ordered Ta0.5Nb0.5 [Cmmm] by DFT-r2SCAN → density 12.60 g/cm³, energy above competing phases 9 meV/atom, cohesive energy 7.19 eV/atom, states at Fermi level 1.34 per eV per atom
AgCuAl2S4 [I-4] by DFT-r2SCAN → magnetic moment 0.00 μB per atom
InSb by DFT-r2SCAN → transmittance of daylight through a film 200 nm thick 0.00 %, plasmonic quality −ε1/ε2 at 555 nm 0.00, reflectance at 555 nm 41 %, contrast of the reflectance between polarisations at 555 nm 0 points
BiIrO4 [C2/c], double counting: following, bands: r2scan, kelvin: 600 by r²SCAN+DMFT at 600 K (remark: with mostly assumed scattering) → paramagnet's electronic thermal conductivity at 600 K by DMFT 7.9 W/(m K)
kesterite-type Cu2ZnGeTe4 by DFT-r2SCAN → formation energy -0.23 eV per atom
ordered ScIn0.5Al0.5 [Fm-3m] by DFT-r2SCAN → formation energy -0.46 eV per atom
MgBe2Te3 [Cc] by r²SCANh → electronic permittivity 6.05, lowest optical vibration at Γ 59 cm⁻¹, highest vibration at Γ, with the longitudinal shift 470 cm⁻¹
Na2PdP [Cmcm] by r²SCAN+rVV10 → formation energy -0.48 eV per atom
NbO [Pm-3m] by a learned potential, Reuss's bound at 300 K, on a structure that the potential relaxed and DFT didn't → Reuss bulk modulus at 300 K by a learned potential 261.0 GPa
SrMg4Ga2 [Cmmm], (041) surface by DFT-r2SCAN → work function 3.44 eV
Al2Se3 [Cc] by DFT-HSE06 → calculated least direct gap 2.93 eV, calculated band gap with spin-orbit coupling 2.89 eV, density 3.80 g/cm³, energy above competing phases 16 meV/atom; vs experimental value: band gap = 3.1 eV (α, monoclinic), density = 3.91 g/cm³ (monoclinic)
In6MoO12 [R-3] by DFT-r2SCAN → lattice thermal conductivity along a at 300 K by the Boltzmann equation in r2SCAN 2.06 W/(m K), lattice thermal conductivity along b at 300 K by the Boltzmann equation in r2SCAN 2.06 W/(m K), lattice thermal conductivity along c at 300 K by the Boltzmann equation in r2SCAN 2.52 W/(m K), free path beyond which half of the heat is carried at 300 K by the Boltzmann equation in r2SCAN 12.7 nm, mean lattice thermal conductivity with one isotope of each element at 300 K by the Boltzmann equation in r2SCAN 2.22 W/(m K), share of the heat-carrying phonons' scattering that is by four-phonon collisions at 300 K by the Boltzmann equation in r2SCAN 10.9 %
Mo2CoBe3 [P63/mmc] by DFT-r2SCAN → density 7.16 g/cm³, energy above competing phases -7 meV/atom, cohesive energy 4.82 eV/atom, states at Fermi level 0.31 per eV per atom
NdGa3(BO3)4 [R32] by DFT-HSE06 → density 4.99 g/cm³, energy above competing phases 17 meV/atom
ordered AlSb0.25As0.75 [P-43m] by Boltzmann equation in r²SCAN+rVV10 → ratio of the best direction's lattice thermal conductivity to the worst's at 300 K by the Boltzmann equation in r2SCAN 1.00, lattice thermal conductivity in its worst direction at 300 K by the Boltzmann equation in r2SCAN 52.79 W/(m K), mean width of the phonons, as a share of their frequency, in r2SCAN with dispersion forces at 300 K 0.2 %, mean lattice thermal conductivity at 300 K by the Boltzmann equation in r2SCAN 52.79 W/(m K)
CaGeSe2 [P4/mmm] by r²SCAN+rVV10 → density 4.68 g/cm³, cohesive energy 4.14 eV/atom
LaCrSbO6 [Cc] by r²SCANh → magnetic moment 0.00 μB per atom
Li4TiO4 [Cmcm], temperature: 300 by Boltzmann equation in the hybrid HSE06 → mean lattice thermal conductivity at 300 K by the Boltzmann equation in HSE06 8.89 W/(m K), lattice thermal conductivity in its worst direction at 300 K by the Boltzmann equation in HSE06 7.53 W/(m K), ratio of the best direction's lattice thermal conductivity to the worst's at 300 K by the Boltzmann equation in HSE06 1.43, mean width of the phonons, as a share of their frequency, at 300 K by the Boltzmann equation in HSE06 2.39 %, share of the lattice thermal conductivity that is tunnelling between modes at 300 K by the Boltzmann equation in HSE06 8.59 %
Ag3AsSe4 [P21], spin-unpolarized by r²SCAN+rVV10 → density 6.18 g/cm³, cohesive energy 3.01 eV/atom
Mg3MnRh4 [Im-3m] by DFT-r2SCAN → largest atomic moment 3.79 μB, magnetisation 0.00 T, size of the spin polarisation at Fermi level 0.00 %, lead of parallel spins over the best other order -63 meV per magnetic atom
Sc2CoGe2 [C2/m] by DFT-r2SCAN → ratio of the second-greatest to the greatest of the three principal plasma energies 0.89, share of sunlight that a flat surface absorbs 50 %, transmittance of daylight through a film 10 nm thick 28 %, plasmonic quality −ε1/ε2 at 633 nm 0.00, reflectance at 633 nm 46 %, contrast of the reflectance between polarisations at 633 nm 1 points
ordered Mg0.75Cd0.25S [Pmn21] by G0W0 with spin-orbit coupling → calculated band gap 4.65 eV
Hg2CdTe2Se [P3m1] by r²SCANh → calculated least direct gap 0.25 eV, density 7.12 g/cm³, energy above competing phases 32 meV/atom
Rh5Cu [P4/mmm] by vdW-DF-cx → density 12.03 g/cm³, energy above competing phases 40 meV/atom, states at Fermi level 1.29 per eV per atom